At the MACE-MPA-0 (machine-learned potential) level, MgTa2Ti in P4/mmm shows a C11 of 218.8 GPa, a C12 of 54.03 GPa, a C13 of 86.49 GPa, a C33 of 169.3 GPa and a C44 of 71.71 GPa.